Relaxed structures from a DFT study of Al(CH3)2I adsorbed on Al/Cu-terminated η2-CuAl(001) (axes b < c < a)

They can include metastable forms and reference structures, such as a clean host or a free molecule. Learned potentials proposed many of the starting structures, and made any amorphous part.

A slab (Al61C2Cu55H6I), relaxed in rev-vdW-DF2 with the first 80 atoms held:
125
Lattice="11.861 0 0 -5.7262 10.3872 0 0 0 30" pbc="T T F"
Al 3.222 1.439 6
Cu 5.719 1.651 6.026
Al -0.295 3.516 6
Cu 2.202 3.728 6.026
Al 8.048 5.594 6
Cu -1.315 5.806 6.026
Al 4.531 7.671 6
Cu 7.028 7.883 6.026
Al 1.013 9.749 6
Cu 3.511 9.961 6.026
Al 8.217 1.863 6.053
Al 4.699 3.94 6.053
Al 1.182 6.018 6.053
Al -2.335 8.095 6.053
Al 6.008 10.173 6.053
Cu 1.074 1.818 7.314
Cu 9.417 3.895 7.314
Cu 5.9 5.973 7.314
Cu 2.382 8.05 7.314
Cu -1.135 10.128 7.314
Cu 10.333 1.429 7.399
Cu 6.815 3.507 7.399
Cu 3.298 5.584 7.399
Cu -0.219 7.662 7.399
Cu -3.737 9.739 7.399
Al 5.745 1.694 8.638
Al 2.228 3.772 8.638
Al -1.29 5.849 8.638
Al 7.054 7.926 8.638
Al 3.536 10.004 8.638
Al 2.954 0.985 8.86
Al -0.563 3.063 8.86
Al 7.78 5.14 8.86
Al 4.263 7.217 8.86
Al 0.745 9.295 8.86
Al 0.163 0.276 9.083
Al 8.507 2.353 9.083
Al 4.989 4.431 9.083
Al 1.472 6.508 9.083
Al -2.046 8.586 9.083
Cu 7.436 0.541 10.321
Cu 3.919 2.618 10.321
Cu 0.401 4.696 10.321
Cu -3.116 6.773 10.321
Cu 5.227 8.851 10.321
Cu 4.834 0.152 10.406
Cu 1.317 2.229 10.406
Cu -2.201 4.307 10.406
Cu 6.143 6.384 10.406
Cu 2.625 8.462 10.406
Al 9.552 0.107 11.668
Cu 0.189 0.319 11.694
Al 2.686 0.531 11.72
Al 6.035 2.185 11.668
Cu 8.532 2.397 11.694
Al -0.832 2.608 11.72
Al 2.517 4.262 11.668
Cu 5.015 4.474 11.694
Al 7.512 4.686 11.72
Al -1 6.34 11.668
Cu 1.497 6.551 11.694
Al 3.995 6.763 11.72
Al -4.518 8.417 11.668
Cu -2.02 8.629 11.694
Al 0.477 8.841 11.72
Cu 7.404 0.486 12.982
Cu 3.886 2.564 12.982
Cu 0.369 4.641 12.982
Cu -3.148 6.718 12.982
Cu 5.195 8.796 12.982
Cu 4.802 0.097 13.067
Cu 1.284 2.175 13.067
Cu -2.233 4.252 13.067
Cu 6.111 6.33 13.067
Cu 2.593 8.407 13.067
Al 0.214 0.362 14.305
Al 8.557 2.44 14.305
Al 5.04 4.517 14.305
Al 1.523 6.595 14.305
Al -1.995 8.672 14.305
Al 5.791 1.767 14.532
Al 2.269 3.84 14.536
Al -1.249 5.921 14.535
Al 7.099 7.977 14.547
Al 3.552 10.056 14.566
Al 7.828 5.177 14.743
Al 4.291 7.256 14.746
Al 0.744 9.354 14.738
Al 2.984 1.042 14.752
Al -0.527 3.114 14.763
Cu 3.222 5.452 16.047
Cu 10.258 1.286 16.08
Cu 6.727 3.385 16.073
Cu -0.289 7.523 16.075
Cu 5.478 9.286 16.119
Cu -3.82 9.606 16.059
Cu 7.726 0.983 16.203
Cu 4.19 3.07 16.192
Cu 0.67 5.15 16.2
Cu -2.869 7.239 16.198
Al 0.594 0.992 17.128
Al 8.94 3.117 17.08
Al 5.422 5.195 17.139
Al 1.939 7.268 17.13
Al -1.602 9.319 17.105
Cu 7.861 5.335 17.241
Cu 4.366 7.387 17.241
Cu 0.87 9.458 17.231
Cu 3.058 1.149 17.254
Al 5.54 1.309 17.31
Cu -0.467 3.228 17.269
Al 2.007 3.392 17.316
Al -1.522 5.489 17.315
Al 6.841 7.624 17.485
Al 3.369 9.694 17.538
H 9.448 0.838 19.23
Al 4.357 8.128 19.496
C 3.628 10.2 19.63
I 7.038 8.524 20.107
H 2.66 10.129 20.148
H 4.432 10.197 20.395
H 2.462 7.227 20.968
C 3.555 7.312 21.091
H 3.952 6.297 21.244
H 3.753 7.897 22.002

A slab (Al61C2Cu55H6I), relaxed in rev-vdW-DF2 with the first 80 atoms held:
125
Lattice="11.861 0 0 -5.7262 10.3872 0 0 0 30" pbc="T T F"
Al 3.222 1.439 6
Cu 5.719 1.651 6.026
Al -0.295 3.516 6
Cu 2.202 3.728 6.026
Al 8.048 5.594 6
Cu -1.315 5.806 6.026
Al 4.531 7.671 6
Cu 7.028 7.883 6.026
Al 1.013 9.749 6
Cu 3.511 9.961 6.026
Al 8.217 1.863 6.053
Al 4.699 3.94 6.053
Al 1.182 6.018 6.053
Al -2.335 8.095 6.053
Al 6.008 10.173 6.053
Cu 1.074 1.818 7.314
Cu 9.417 3.895 7.314
Cu 5.9 5.973 7.314
Cu 2.382 8.05 7.314
Cu -1.135 10.128 7.314
Cu 10.333 1.429 7.399
Cu 6.815 3.507 7.399
Cu 3.298 5.584 7.399
Cu -0.219 7.662 7.399
Cu -3.737 9.739 7.399
Al 5.745 1.694 8.638
Al 2.228 3.772 8.638
Al -1.29 5.849 8.638
Al 7.054 7.926 8.638
Al 3.536 10.004 8.638
Al 2.954 0.985 8.86
Al -0.563 3.063 8.86
Al 7.78 5.14 8.86
Al 4.263 7.217 8.86
Al 0.745 9.295 8.86
Al 0.163 0.276 9.083
Al 8.507 2.353 9.083
Al 4.989 4.431 9.083
Al 1.472 6.508 9.083
Al -2.046 8.586 9.083
Cu 7.436 0.541 10.321
Cu 3.919 2.618 10.321
Cu 0.401 4.696 10.321
Cu -3.116 6.773 10.321
Cu 5.227 8.851 10.321
Cu 4.834 0.152 10.406
Cu 1.317 2.229 10.406
Cu -2.201 4.307 10.406
Cu 6.143 6.384 10.406
Cu 2.625 8.462 10.406
Al 9.552 0.107 11.668
Cu 0.189 0.319 11.694
Al 2.686 0.531 11.72
Al 6.035 2.185 11.668
Cu 8.532 2.397 11.694
Al -0.832 2.608 11.72
Al 2.517 4.262 11.668
Cu 5.015 4.474 11.694
Al 7.512 4.686 11.72
Al -1 6.34 11.668
Cu 1.497 6.551 11.694
Al 3.995 6.763 11.72
Al -4.518 8.417 11.668
Cu -2.02 8.629 11.694
Al 0.477 8.841 11.72
Cu 7.404 0.486 12.982
Cu 3.886 2.564 12.982
Cu 0.369 4.641 12.982
Cu -3.148 6.718 12.982
Cu 5.195 8.796 12.982
Cu 4.802 0.097 13.067
Cu 1.284 2.175 13.067
Cu -2.233 4.252 13.067
Cu 6.111 6.33 13.067
Cu 2.593 8.407 13.067
Al 0.214 0.362 14.305
Al 8.557 2.44 14.305
Al 5.04 4.517 14.305
Al 1.523 6.595 14.305
Al -1.995 8.672 14.305
Al 5.807 1.77 14.505
Al -1.244 5.914 14.531
Al 7.096 7.995 14.534
Al 3.579 10.073 14.536
Al 2.24 3.816 14.57
Al 3.006 1.014 14.75
Al -0.571 3.11 14.717
Al 7.806 5.194 14.76
Al 4.295 7.268 14.764
Al 0.776 9.352 14.757
Cu 10.287 1.271 16.081
Cu 4.156 3.064 16.126
Cu 6.735 3.363 16.081
Cu 3.219 5.434 16.088
Cu -0.307 7.532 16.068
Cu -3.84 9.619 16.061
Cu 7.701 0.984 16.186
Cu 0.689 5.133 16.188
Cu -2.852 7.211 16.18
Cu 5.496 9.292 16.18
Al 8.964 3.067 17.097
Al 5.425 5.153 17.118
Al 1.907 7.258 17.088
Al -1.647 9.306 17.137
Cu 3.046 1.142 17.236
Cu -0.428 3.199 17.188
Al 5.493 1.315 17.284
Cu 7.889 5.292 17.263
Al -1.49 5.445 17.299
Cu 4.365 7.378 17.269
Al 6.841 7.554 17.326
Cu 0.825 9.466 17.259
Al 3.317 9.632 17.323
Al 0.573 0.936 17.404
Al 2.03 3.42 17.525
H 1.803 4.824 19.287
Al 2.762 1.763 19.514
C 2.32 3.909 19.631
H 3.316 4.236 19.972
I 0.364 0.547 20.166
H 1.713 3.622 20.511
H 4.909 2.053 20.893
C 3.953 1.527 21.056
H 4.184 0.461 21.204
H 3.507 1.912 21.986

A slab (Al61C2Cu55H6I), relaxed in rev-vdW-DF2 with the first 80 atoms held:
125
Lattice="11.861 0 0 -5.7262 10.3872 0 0 0 30" pbc="T T F"
Al 3.222 1.439 6
Cu 5.719 1.651 6.026
Al -0.295 3.516 6
Cu 2.202 3.728 6.026
Al 8.048 5.594 6
Cu -1.315 5.806 6.026
Al 4.531 7.671 6
Cu 7.028 7.883 6.026
Al 1.013 9.749 6
Cu 3.511 9.961 6.026
Al 8.217 1.863 6.053
Al 4.699 3.94 6.053
Al 1.182 6.018 6.053
Al -2.335 8.095 6.053
Al 6.008 10.173 6.053
Cu 1.074 1.818 7.314
Cu 9.417 3.895 7.314
Cu 5.9 5.973 7.314
Cu 2.382 8.05 7.314
Cu -1.135 10.128 7.314
Cu 10.333 1.429 7.399
Cu 6.815 3.507 7.399
Cu 3.298 5.584 7.399
Cu -0.219 7.662 7.399
Cu -3.737 9.739 7.399
Al 5.745 1.694 8.638
Al 2.228 3.772 8.638
Al -1.29 5.849 8.638
Al 7.054 7.926 8.638
Al 3.536 10.004 8.638
Al 2.954 0.985 8.86
Al -0.563 3.063 8.86
Al 7.78 5.14 8.86
Al 4.263 7.217 8.86
Al 0.745 9.295 8.86
Al 0.163 0.276 9.083
Al 8.507 2.353 9.083
Al 4.989 4.431 9.083
Al 1.472 6.508 9.083
Al -2.046 8.586 9.083
Cu 7.436 0.541 10.321
Cu 3.919 2.618 10.321
Cu 0.401 4.696 10.321
Cu -3.116 6.773 10.321
Cu 5.227 8.851 10.321
Cu 4.834 0.152 10.406
Cu 1.317 2.229 10.406
Cu -2.201 4.307 10.406
Cu 6.143 6.384 10.406
Cu 2.625 8.462 10.406
Al 9.552 0.107 11.668
Cu 0.189 0.319 11.694
Al 2.686 0.531 11.72
Al 6.035 2.185 11.668
Cu 8.532 2.397 11.694
Al -0.832 2.608 11.72
Al 2.517 4.262 11.668
Cu 5.015 4.474 11.694
Al 7.512 4.686 11.72
Al -1 6.34 11.668
Cu 1.497 6.551 11.694
Al 3.995 6.763 11.72
Al -4.518 8.417 11.668
Cu -2.02 8.629 11.694
Al 0.477 8.841 11.72
Cu 7.404 0.486 12.982
Cu 3.886 2.564 12.982
Cu 0.369 4.641 12.982
Cu -3.148 6.718 12.982
Cu 5.195 8.796 12.982
Cu 4.802 0.097 13.067
Cu 1.284 2.175 13.067
Cu -2.233 4.252 13.067
Cu 6.111 6.33 13.067
Cu 2.593 8.407 13.067
Al 0.214 0.362 14.305
Al 8.557 2.44 14.305
Al 5.04 4.517 14.305
Al 1.523 6.595 14.305
Al -1.995 8.672 14.305
Al 5.785 1.765 14.534
Al 2.276 3.846 14.533
Al -1.226 5.922 14.504
Al 3.581 10.071 14.527
Al 7.069 7.981 14.551
Al 7.825 5.168 14.748
Al 4.261 7.263 14.721
Al 2.986 1.041 14.766
Al -0.532 3.118 14.756
Al 0.774 9.347 14.76
Cu 10.245 1.294 16.069
Cu 6.701 3.389 16.067
Cu 3.259 5.421 16.091
Cu -2.878 7.21 16.12
Cu -0.299 7.516 16.077
Cu -3.815 9.59 16.078
Cu 7.698 0.979 16.18
Cu 4.19 3.063 16.198
Cu 0.663 5.134 16.181
Cu 5.51 9.283 16.18
Al 0.584 0.994 17.118
Al 8.906 3.085 17.121
Al 1.929 7.216 17.097
Al -1.621 9.289 17.137
Cu 7.876 5.303 17.232
Cu 4.397 7.349 17.194
Cu 3.05 1.135 17.269
Al 5.525 1.303 17.312
Cu -0.49 3.225 17.257
Al 1.988 3.374 17.297
Al -1.534 5.477 17.295
Cu 0.851 9.439 17.262
Al 3.333 9.597 17.295
Al 5.387 5.071 17.486
Al 6.849 7.55 17.468
H 4.063 4.667 19.251
Al 7.176 5.225 19.503
C 5.099 4.645 19.638
H 5.25 3.621 20.014
I 7.171 7.916 20.203
H 5.036 5.339 20.498
H 7.982 3.167 20.809
C 7.992 4.253 21.002
H 9.041 4.558 21.137
H 7.459 4.434 21.948

A slab (Al61C2Cu55H6I), relaxed in rev-vdW-DF2 with the first 80 atoms held:
125
Lattice="11.861 0 0 -5.7262 10.3872 0 0 0 30" pbc="T T F"
Al 3.222 1.439 6
Cu 5.719 1.651 6.026
Al -0.295 3.516 6
Cu 2.202 3.728 6.026
Al 8.048 5.594 6
Cu -1.315 5.806 6.026
Al 4.531 7.671 6
Cu 7.028 7.883 6.026
Al 1.013 9.749 6
Cu 3.511 9.961 6.026
Al 8.217 1.863 6.053
Al 4.699 3.94 6.053
Al 1.182 6.018 6.053
Al -2.335 8.095 6.053
Al 6.008 10.173 6.053
Cu 1.074 1.818 7.314
Cu 9.417 3.895 7.314
Cu 5.9 5.973 7.314
Cu 2.382 8.05 7.314
Cu -1.135 10.128 7.314
Cu 10.333 1.429 7.399
Cu 6.815 3.507 7.399
Cu 3.298 5.584 7.399
Cu -0.219 7.662 7.399
Cu -3.737 9.739 7.399
Al 5.745 1.694 8.638
Al 2.228 3.772 8.638
Al -1.29 5.849 8.638
Al 7.054 7.926 8.638
Al 3.536 10.004 8.638
Al 2.954 0.985 8.86
Al -0.563 3.063 8.86
Al 7.78 5.14 8.86
Al 4.263 7.217 8.86
Al 0.745 9.295 8.86
Al 0.163 0.276 9.083
Al 8.507 2.353 9.083
Al 4.989 4.431 9.083
Al 1.472 6.508 9.083
Al -2.046 8.586 9.083
Cu 7.436 0.541 10.321
Cu 3.919 2.618 10.321
Cu 0.401 4.696 10.321
Cu -3.116 6.773 10.321
Cu 5.227 8.851 10.321
Cu 4.834 0.152 10.406
Cu 1.317 2.229 10.406
Cu -2.201 4.307 10.406
Cu 6.143 6.384 10.406
Cu 2.625 8.462 10.406
Al 9.552 0.107 11.668
Cu 0.189 0.319 11.694
Al 2.686 0.531 11.72
Al 6.035 2.185 11.668
Cu 8.532 2.397 11.694
Al -0.832 2.608 11.72
Al 2.517 4.262 11.668
Cu 5.015 4.474 11.694
Al 7.512 4.686 11.72
Al -1 6.34 11.668
Cu 1.497 6.551 11.694
Al 3.995 6.763 11.72
Al -4.518 8.417 11.668
Cu -2.02 8.629 11.694
Al 0.477 8.841 11.72
Cu 7.404 0.486 12.982
Cu 3.886 2.564 12.982
Cu 0.369 4.641 12.982
Cu -3.148 6.718 12.982
Cu 5.195 8.796 12.982
Cu 4.802 0.097 13.067
Cu 1.284 2.175 13.067
Cu -2.233 4.252 13.067
Cu 6.111 6.33 13.067
Cu 2.593 8.407 13.067
Al 0.214 0.362 14.305
Al 8.557 2.44 14.305
Al 5.04 4.517 14.305
Al 1.523 6.595 14.305
Al -1.995 8.672 14.305
Al 5.79 1.772 14.526
Al 2.29 3.835 14.504
Al -1.263 5.933 14.507
Al 7.101 7.994 14.525
Al 3.574 10.077 14.525
Al 2.98 1.03 14.75
Al -0.539 3.106 14.754
Al 7.806 5.183 14.75
Al 4.291 7.261 14.752
Al 0.777 9.348 14.768
Cu 10.242 1.296 16.064
Cu 6.773 3.337 16.101
Cu 0.651 5.115 16.106
Cu 3.211 5.431 16.075
Cu -0.306 7.51 16.08
Cu 5.472 9.274 16.132
Cu -3.857 9.612 16.087
Cu 7.7 0.967 16.167
Cu 4.17 3.048 16.176
Cu -2.861 7.204 16.177
Al 5.423 5.127 17.107
Al 1.894 7.216 17.124
Al -1.644 9.294 17.115
Cu 3.005 1.128 17.245
Cu -0.474 3.208 17.243
Cu 7.883 5.261 17.246
Al 5.488 1.286 17.28
Al 1.952 3.331 17.266
Al -1.55 5.384 17.251
Cu 4.355 7.359 17.252
Al 6.824 7.525 17.298
Cu 0.834 9.442 17.272
Al 3.322 9.62 17.311
Al 0.491 0.902 17.403
Al 8.885 2.932 17.494
H 7.711 1.952 19.2
Al -1.148 2.894 19.502
C 8.572 2.509 19.614
I -0.126 0.372 20.066
H 8.174 3.393 20.134
H 8.935 1.79 20.376
H -1.28 4.966 21.011
C -0.817 3.971 21.111
H 0.263 4.117 21.261
H -1.224 3.496 22.017

A slab (Al61C2Cu55H6I), relaxed in rev-vdW-DF2 with the first 80 atoms held:
125
Lattice="11.861 0 0 -5.7262 10.3872 0 0 0 30" pbc="T T F"
Al 3.222 1.439 6
Cu 5.719 1.651 6.026
Al -0.295 3.516 6
Cu 2.202 3.728 6.026
Al 8.048 5.594 6
Cu -1.315 5.806 6.026
Al 4.531 7.671 6
Cu 7.028 7.883 6.026
Al 1.013 9.749 6
Cu 3.511 9.961 6.026
Al 8.217 1.863 6.053
Al 4.699 3.94 6.053
Al 1.182 6.018 6.053
Al -2.335 8.095 6.053
Al 6.008 10.173 6.053
Cu 1.074 1.818 7.314
Cu 9.417 3.895 7.314
Cu 5.9 5.973 7.314
Cu 2.382 8.05 7.314
Cu -1.135 10.128 7.314
Cu 10.333 1.429 7.399
Cu 6.815 3.507 7.399
Cu 3.298 5.584 7.399
Cu -0.219 7.662 7.399
Cu -3.737 9.739 7.399
Al 5.745 1.694 8.638
Al 2.228 3.772 8.638
Al -1.29 5.849 8.638
Al 7.054 7.926 8.638
Al 3.536 10.004 8.638
Al 2.954 0.985 8.86
Al -0.563 3.063 8.86
Al 7.78 5.14 8.86
Al 4.263 7.217 8.86
Al 0.745 9.295 8.86
Al 0.163 0.276 9.083
Al 8.507 2.353 9.083
Al 4.989 4.431 9.083
Al 1.472 6.508 9.083
Al -2.046 8.586 9.083
Cu 7.436 0.541 10.321
Cu 3.919 2.618 10.321
Cu 0.401 4.696 10.321
Cu -3.116 6.773 10.321
Cu 5.227 8.851 10.321
Cu 4.834 0.152 10.406
Cu 1.317 2.229 10.406
Cu -2.201 4.307 10.406
Cu 6.143 6.384 10.406
Cu 2.625 8.462 10.406
Al 9.552 0.107 11.668
Cu 0.189 0.319 11.694
Al 2.686 0.531 11.72
Al 6.035 2.185 11.668
Cu 8.532 2.397 11.694
Al -0.832 2.608 11.72
Al 2.517 4.262 11.668
Cu 5.015 4.474 11.694
Al 7.512 4.686 11.72
Al -1 6.34 11.668
Cu 1.497 6.551 11.694
Al 3.995 6.763 11.72
Al -4.518 8.417 11.668
Cu -2.02 8.629 11.694
Al 0.477 8.841 11.72
Cu 7.404 0.486 12.982
Cu 3.886 2.564 12.982
Cu 0.369 4.641 12.982
Cu -3.148 6.718 12.982
Cu 5.195 8.796 12.982
Cu 4.802 0.097 13.067
Cu 1.284 2.175 13.067
Cu -2.233 4.252 13.067
Cu 6.111 6.33 13.067
Cu 2.593 8.407 13.067
Al 0.214 0.362 14.305
Al 8.557 2.44 14.305
Al 5.04 4.517 14.305
Al 1.523 6.595 14.305
Al -1.995 8.672 14.305
Al 5.791 1.771 14.526
Al 2.273 3.84 14.525
Al -1.254 5.923 14.525
Al 7.114 7.991 14.507
Al 3.562 10.089 14.504
Al 0.772 9.339 14.75
Al 2.985 1.038 14.768
Al -0.539 3.108 14.752
Al 7.805 5.183 14.751
Al 4.289 7.26 14.754
Cu 10.241 1.28 16.075
Cu 6.687 3.388 16.101
Cu 0.654 5.115 16.132
Cu 3.225 5.44 16.063
Cu -0.273 7.495 16.087
Cu 5.473 9.271 16.105
Cu -3.828 9.59 16.08
Cu 7.691 0.968 16.176
Cu 4.164 3.055 16.167
Cu -2.863 7.205 16.177
Al 0.578 0.987 17.124
Al 8.906 3.07 17.107
Al -1.619 9.279 17.115
Cu 7.836 5.288 17.246
Cu 4.347 7.365 17.243
Cu 0.846 9.409 17.245
Cu 3.04 1.133 17.272
Al 5.511 1.272 17.28
Cu -0.484 3.211 17.252
Al 1.995 3.4 17.311
Al -1.531 5.454 17.298
Al 6.772 7.474 17.251
Al 3.284 9.55 17.266
Al 1.862 7.097 17.403
Al 5.312 5.041 17.493
H 5.018 3.54 19.2
Al 4.394 6.623 19.501
C 5.091 4.563 19.615
H 6.058 4.639 20.134
I 1.692 6.304 20.066
H 4.288 4.534 20.379
H 6.275 7.494 21.014
C 5.179 7.428 21.11
H 4.795 8.45 21.258
H 4.952 6.846 22.017
